Calculated properties

ωB97M-V/SMD//B3LYP-D4 predicts that Si-N bond scission by aqueous H3PO4 in SiF3-NHSiH3 (a model cluster for Si3N4) (microsolvated by 3 extra waters, 1 mol/L etchant, associative route) (remark: this method missed its lab check) has an electronic energy change from the isolated reactants to intermediate 3 (adduct) of -118.0 kJ mol⁻¹, an electronic energy of the fourth transition state relative to the separated reactants (Si-N breaks and 3 H transfers) of -48.3 kJ/mol and a product complex (PC) electronic energy relative to infinitely separated reactants of -116.5 kJ mol⁻¹.
ωB97M-V/SMD//B3LYP-D4 gives Si-N bond breaking by H2O (NH3-assisted, aqueous, Si3N4 cluster model Si(NH2)2F-NHSiH3) (microsolvated by 3 extra waters, 1 mol/L etchant, associative route) (remark: this method missed its lab check) an electronic energy change from the isolated reactants to intermediate 3 (adduct) of -72.7 kJ mol⁻¹, an electronic energy of the fourth transition state (hydrogen transfer) relative to the isolated reactants of -28.0 kJ mol⁻¹, an electronic energy ΔE of the fourth reaction intermediate (adduct) referenced to infinitely separated reactants of -56.5 kJ mol⁻¹, a TS5 electronic energy for the Si–N scission step referenced to the reactants at infinite separation of -45.1 kJ mol⁻¹ and a product complex (PC) electronic energy relative to infinitely separated reactants of -115.2 kJ mol⁻¹.
ωB97M-V/SMD//B3LYP-D4 predicts that the aqueous cleavage of the Si-O bond of SiF2-O in the ring SiF2O(SiH2O)4 (a cluster model of SiO2) by acid hydrolysis with H3O⁺ (microsolvated by 3 extra waters, 1 mol/L etchant, associative route) (remark: this method missed its lab check; probably too high, as the hydronium must stay beside the bond) has an electronic energy change from the isolated reactants to intermediate 3 (adduct) of -8.2 kJ mol⁻¹, an electronic energy of TS4 (Si–O bond cleavage) relative to the separated reactants of -1.2 kJ mol⁻¹ and a product complex (PC) electronic energy relative to infinitely separated reactants of -23.8 kJ mol⁻¹.
ωB97M-V/SMD//B3LYP-D4 gives the aqueous silicon nitride etch step in which water breaks the Si-N bond of the model cluster Si(NH2)2F-NHSiH3 with the help of ethylene diamine (microsolvated by 3 extra waters, 1 mol/L etchant, associative route) (remark: this method missed its lab check) an electronic energy change from the isolated reactants to intermediate 3 (adduct) of -59.6 kJ mol⁻¹, an electronic energy of TS4 (Si–N bond cleavage) relative to the separated reactants of -44.1 kJ mol⁻¹ and a product complex (PC) electronic energy relative to infinitely separated reactants of -113.1 kJ mol⁻¹.
ωB97M-V/SMD//B3LYP-D4 predicts that Al–O bond cleavage by H3PO4 in the aluminum silicate cluster model Al(OH)2(H2O)-OSi(OH)3 in aqueous solution (3 extra explicit H2O, [etchant] = 1 M, incoming ligand coordinates to the metal first) (remark: this method missed its lab check; includes the metal's uptake of water; the metal may hold too few waters; forms with a further bridge, which can be much lower, were left out) has an electronic energy of the third intermediate relative to the separated reactants (with the bond whole and a new group other than water on the metal) of -107.9 kJ/mol, an electronic energy of TS4 (Al–O bond cleavage) relative to the separated reactants of -90.9 kJ mol⁻¹ and a product complex (PC) electronic energy relative to infinitely separated reactants of -99.8 kJ mol⁻¹.
ωB97M-V/SMD//B3LYP-D4 predicts that the acidic hydrolysis of Si(OSiH3)(NH2)2-NHSiH3 (a SiON cluster model) at the Si-N bond by H3O⁺ in aqueous solution (microsolvated by 3 extra waters, 1 mol/L etchant, associative route) (remark: this method missed its lab check) has an electronic energy change from the isolated reactants to intermediate 3 (adduct) of -150.5 kJ mol⁻¹, an electronic energy of the fourth transition state relative to the separated reactants (Si-O forms) of -112.3 kJ/mol, an electronic energy ΔE of the fourth reaction intermediate (adduct) referenced to infinitely separated reactants of -125.1 kJ mol⁻¹, an electronic energy of the fifth transition state relative to the separated reactants (3 H transfers) of -98.2 kJ/mol, an electronic energy of the 5th intermediate (adduct) minus the sum of the electronic energies of the isolated reactants of -169.8 kJ mol⁻¹ and an electronic energy of the sixth transition state relative to the separated reactants (Si-N breaks) of -145.6 kJ/mol.
ωB97M-V/SMD//B3LYP-D4 gives the aqueous cleavage of the Si-N bond of SiF3-N(SiH3)2 (a cluster model of silicon nitride) by HF with acetic acid (3 further explicit waters, etchant at 1 mol/L, its parts already together, associative path) (remark: this method missed its lab check) an electronic energy change from the isolated reactants to intermediate 3 (adduct) of -112.2 kJ mol⁻¹, an electronic energy of the fourth transition state (hydrogen transfer) relative to the isolated reactants of -103.2 kJ mol⁻¹, an electronic energy ΔE of the fourth reaction intermediate (adduct) referenced to infinitely separated reactants of -102.8 kJ mol⁻¹, a TS5 electronic energy for the Si–N scission step referenced to the reactants at infinite separation of -90.2 kJ mol⁻¹ and a product complex (PC) electronic energy relative to infinitely separated reactants of -108.7 kJ mol⁻¹.
ωB97M-V/SMD//B3LYP-D4 gives Nb–O bond cleavage in NbO(OH)2-ONbO(OH)2 (a cluster model of Nb2O5) by H3PO4 in aqueous solution (3 extra explicit H2O, [etchant] = 1 M, incoming ligand coordinates to the metal first) (remark: this method missed its lab check; includes the metal's uptake of water; the metal may hold too few waters; forms with a further bridge, which can be much lower, were left out) an electronic energy of the third intermediate relative to the separated reactants (with the bond whole and a new group other than water on the metal) of -124.1 kJ/mol, an electronic energy of TS4 (Nb–O bond cleavage) relative to the separated reactants of -82.0 kJ mol⁻¹ and a product complex (PC) electronic energy relative to infinitely separated reactants of -81.7 kJ mol⁻¹.
ωB97M-V/SMD//B3LYP-D4 predicts that In(OH)2(H2O)–AsH2 + H2O (aqueous In–As cleavage assisted by NH3, InAs cluster model) (3 extra explicit H2O, [etchant] = 1 M, incoming ligand coordinates to the metal first) (remark: this method missed its lab check; includes the metal's uptake of water; the metal may hold too few waters) has an electronic energy of the third intermediate relative to the separated reactants (with the bond whole and no new group other than water on the metal) of -19.0 kJ/mol, an electronic energy of TS4 (In–As bond cleavage) relative to the separated reactants of -19.1 kJ mol⁻¹ and a product complex (PC) electronic energy relative to infinitely separated reactants of -19.6 kJ mol⁻¹.
ωB97M-V/SMD//B3LYP-D4 gives the aqueous cleavage of the Al-O bond of Al(OH)2(H2O)-OSi(OH)3 (a cluster model of a silicate of Al) by two HF (extra explicit H2O: 3, etchant: 1 mol/L, preassociated, pathway: metal binds incoming ligand first) (remark: this method missed its lab check; includes the metal's uptake of water; the metal may hold too few waters; forms with a further bridge, which can be much lower, were left out) an electronic energy of the third intermediate relative to the separated reactants (with the bond whole and a new group other than water on the metal) of -152.3 kJ/mol, an electronic energy of TS4 (Al–O bond cleavage) relative to the separated reactants of -146.0 kJ mol⁻¹ and a product complex (PC) electronic energy relative to infinitely separated reactants of -161.2 kJ mol⁻¹.
ωB97M-V/SMD//B3LYP-D4 predicts that the aqueous cleavage of the Si-O bond of Si(OH)F2-OSi(OH)3 (a cluster model of SiO2) by water (3 further explicit waters, in pure water, associative path) (remark: this method missed its lab check) has an electronic energy change from the isolated reactants to intermediate 3 (adduct) of -34.5 kJ mol⁻¹, an electronic energy of TS4 (Si–O bond cleavage) relative to the separated reactants of -27.3 kJ mol⁻¹ and a product complex (PC) electronic energy relative to infinitely separated reactants of -40.2 kJ mol⁻¹.
ωB97M-V/SMD//B3LYP-D4 gives aqueous Si-N bond scission in Si(NH2)3-NHSiH3 (a cluster representing silicon nitride) by HF in the presence of H3O⁺ (associative reaction path, 1 M etchant as a preformed complex, 3 added explicit waters) (remark: this method missed its lab check) an electronic energy change from the isolated reactants to intermediate 3 (adduct) of -253.0 kJ mol⁻¹, an electronic energy of the fourth transition state (hydrogen transfer) relative to the isolated reactants of -205.9 kJ mol⁻¹, an electronic energy ΔE of the fourth reaction intermediate (adduct) referenced to infinitely separated reactants of -206.8 kJ mol⁻¹, an electronic energy of the fifth transition state relative to the separated reactants (H transfer) of -194.7 kJ/mol, an electronic energy of the 5th intermediate (adduct) minus the sum of the electronic energies of the isolated reactants of -221.7 kJ mol⁻¹ and an electronic energy of the sixth transition state relative to the separated reactants (Si-N breaks) of -193.6 kJ/mol.
ωB97M-V/SMD//B3LYP-D4 gives the aqueous cleavage of the B-N bond of B(OH)2-NHB(NH2)2 (a cluster model of boron nitride) by F⁻ (microsolvated by 3 extra waters, 1 mol/L etchant, associative route) (remark: this method missed its lab check) an electronic energy change from the isolated reactants to intermediate 3 (adduct) of -1.2 kJ mol⁻¹, an electronic energy of TS4 (B–N bond cleavage) relative to the separated reactants of 0.9 kJ mol⁻¹ and a product complex (PC) electronic energy relative to infinitely separated reactants of -72.5 kJ mol⁻¹.
ωB97M-V/SMD//B3LYP-D4 predicts that Si-N bond scission by aqueous HF in Si(NHSiH3)(NH2)2-NHSiH3 (a model cluster for Si3N4) (microsolvated by 3 extra waters, 1 mol/L etchant, associative route) (remark: this method missed its lab check) has an electronic energy change from the isolated reactants to intermediate 3 (adduct) of -79.9 kJ mol⁻¹, an electronic energy of TS4 (Si–N bond cleavage) relative to the separated reactants of -68.3 kJ mol⁻¹ and a product complex (PC) electronic energy relative to infinitely separated reactants of -144.9 kJ mol⁻¹.
ωB97M-V/SMD//B3LYP-D4 predicts that the aqueous cleavage of the Si-N bond of Si(NH2)3-N(SiH3)2 (a cluster model of silicon nitride) by water (helped by NH4⁺) (microsolvated by 3 extra waters, 1 mol/L etchant, associative route) (remark: this method missed its lab check) has an electronic energy change from the isolated reactants to intermediate 3 (adduct) of -68.3 kJ mol⁻¹, an electronic energy of the fourth transition state relative to the separated reactants (2 H transfers) of -47.9 kJ/mol, an electronic energy ΔE of the fourth reaction intermediate (adduct) referenced to infinitely separated reactants of -136.1 kJ mol⁻¹, an electronic energy of the fifth transition state relative to the separated reactants (H transfer) of -60.2 kJ/mol, an electronic energy of the 5th intermediate (adduct) minus the sum of the electronic energies of the isolated reactants of -60.4 kJ mol⁻¹ and an electronic energy of the sixth transition state relative to the separated reactants (H transfer) of -51.5 kJ/mol.
ωB97M-V/SMD//B3LYP-D4 gives Ge–O bond cleavage in Ge(OH)2F-OGe(OH)3 (a cluster model of GeO2) by HF in aqueous solution (microsolvated by 3 extra waters, 1 mol/L etchant, associative route) (remark: this method missed its lab check) an electronic energy change from the isolated reactants to intermediate 3 (adduct) of -79.7 kJ mol⁻¹, an electronic energy of the fourth transition state (hydrogen transfer) relative to the isolated reactants of -64.6 kJ mol⁻¹, an electronic energy ΔE of the fourth reaction intermediate (adduct) referenced to infinitely separated reactants of -63.6 kJ mol⁻¹, an electronic energy of the fifth transition state relative to the separated reactants (H transfer) of -53.3 kJ/mol, an electronic energy of the 5th intermediate (adduct) minus the sum of the electronic energies of the isolated reactants of -58.7 kJ mol⁻¹ and an electronic energy of the sixth transition state relative to the separated reactants (Ge-O breaks) of -57.4 kJ/mol.
ωB97M-V/SMD//B3LYP-D4 predicts that N(CH3)4⁺-assisted Si–O cleavage by aqueous OH⁻ in the SiF3-OSi(OH)3 model of SiO2 (associative reaction path, 1 M etchant as a preformed complex, 3 added explicit waters) (remark: this method missed its lab check) has an electronic energy change from the isolated reactants to intermediate 3 (adduct) of -134.2 kJ mol⁻¹ and a product complex (PC) electronic energy relative to infinitely separated reactants of -171.8 kJ mol⁻¹.
ωB97M-V/SMD//B3LYP-D4 predicts that the cleavage of the Ti–O bond by H2O2 (O–O bond retained) in water for the Ti(OH)2F-OTi(OH)3 cluster model of TiO2 (3 extra explicit H2O, [etchant] = 1 M, incoming ligand coordinates to the metal first) (remark: this method missed its lab check; includes the metal's uptake of water; the metal may hold too few waters; forms with a further bridge, which can be much lower, were left out) has an electronic energy of the third intermediate relative to the separated reactants (with the bond whole and a new group other than water on the metal) of -126.4 kJ/mol, an electronic energy of the fourth transition state (hydrogen transfer) relative to the isolated reactants of -79.2 kJ mol⁻¹, an electronic energy of the fourth intermediate relative to the separated reactants (with the bond whole and a new group other than water on the metal) of -123.9 kJ/mol, a TS5 electronic energy for the Ti–O scission step referenced to the reactants at infinite separation of -92.4 kJ mol⁻¹ and a product complex (PC) electronic energy relative to infinitely separated reactants of -87.9 kJ mol⁻¹.
ωB97M-V/SMD//B3LYP-D4 gives the breaking of the Si-N bond by HF2⁻(aq) in SiN_x modeled as the cluster Si(NH2)2F-NHSiH3 (microsolvated by 3 extra waters, 1 mol/L etchant, associative route) (remark: this method missed its lab check) an electronic energy change from the isolated reactants to intermediate 3 (adduct) of -85.5 kJ mol⁻¹, an electronic energy of the fourth transition state (hydrogen transfer) relative to the isolated reactants of -62.1 kJ mol⁻¹, an electronic energy ΔE of the fourth reaction intermediate (adduct) referenced to infinitely separated reactants of -71.9 kJ mol⁻¹, a TS5 electronic energy for the Si–N scission step referenced to the reactants at infinite separation of -63.5 kJ mol⁻¹ and a product complex (PC) electronic energy relative to infinitely separated reactants of -131.2 kJ mol⁻¹.
ωB97M-V/SMD//B3LYP-D4 predicts that aqueous Ge-O scission with OH⁻ as the etching species (GeCl3-OGeH3 cluster for GeO2) (microsolvated by 3 extra waters, 1 mol/L etchant, associative route) (remark: this method missed its lab check) has an electronic energy change from the isolated reactants to intermediate 3 (adduct) of -137.0 kJ mol⁻¹, an electronic energy of TS4 (Ge–O bond cleavage) relative to the separated reactants of -120.7 kJ mol⁻¹ and a product complex (PC) electronic energy relative to infinitely separated reactants of -136.8 kJ mol⁻¹.
ωB97M-V/SMD//B3LYP-D4 predicts that the aqueous cleavage of the Si-O bond of Si(OH)F2-OSiH3 (a cluster model of SiO2) by acid hydrolysis with H3O⁺ (3 further explicit waters, etchant at 1 mol/L, associative path) (remark: this method missed its lab check; probably too high, as the hydronium must stay beside the bond) has an electronic energy change from the isolated reactants to intermediate 3 (adduct) of -8.0 kJ mol⁻¹, an electronic energy of the fourth transition state relative to the separated reactants (Si-O breaks and H transfer) of 2.5 kJ/mol and a product complex (PC) electronic energy relative to infinitely separated reactants of -13.8 kJ mol⁻¹.
ωB97M-V/SMD//B3LYP-D4 predicts that the aqueous cleavage of the Si-N bond of Si(NH2)2F-NHSiH3 (a cluster model of silicon nitride) by water (helped by acetic acid) (microsolvated by 3 extra waters, 1 mol/L etchant, associative route) (remark: this method missed its lab check) has an electronic energy change from the isolated reactants to intermediate 3 (adduct) of -103.0 kJ mol⁻¹, an electronic energy of TS4 (Si–N bond cleavage) relative to the separated reactants of -70.8 kJ mol⁻¹ and a product complex (PC) electronic energy relative to infinitely separated reactants of -152.9 kJ mol⁻¹.
ωB97M-V/SMD//B3LYP-D4 predicts that the rupture of the Ge–N bond of Ge(OH)3-NHGe(OH)3 (a molecular model of the oxidised surface of germanium nitride) by the OH⁻ anion in water (microsolvated by 3 extra waters, 1 mol/L etchant, associative route) (remark: this method missed its lab check) has an electronic energy change from the isolated reactants to intermediate 3 (adduct) of -93.7 kJ mol⁻¹, an electronic energy of TS4 (Ge–N bond cleavage) relative to the separated reactants of -92.4 kJ mol⁻¹ and a product complex (PC) electronic energy relative to infinitely separated reactants of -116.1 kJ mol⁻¹.
ωB97M-V/SMD//B3LYP-D4 predicts that Si–O bond cleavage in SiF3-OAs(OH)2 (a cluster model of As-doped oxide) by aqueous HF (microsolvated by 3 extra waters, 1 mol/L etchant, associative route) (remark: this method missed its lab check) has an electronic energy change from the isolated reactants to intermediate 3 (adduct) of -82.1 kJ mol⁻¹, an electronic energy of the fourth transition state (hydrogen transfer) relative to the isolated reactants of -57.9 kJ mol⁻¹, a TS5 electronic energy for the Si–O scission step referenced to the reactants at infinite separation of -54.3 kJ mol⁻¹ and a product complex (PC) electronic energy relative to infinitely separated reactants of -88.8 kJ mol⁻¹.